DFT (PBE) predicts that Cu2InAlO4 (P-3m1) has a conduction-band effective mass of 0.52 mₑ.